compound, space group, system, functional, density of electronic states g(E) within roughly 0.2 eV on either side of the Fermi level [states/eV per atom]
rhombohedral Hf₂Zr₂C₃O, R3̄m, at a pressure of 15 GPa, HSE06 hybrid DFT, 0.221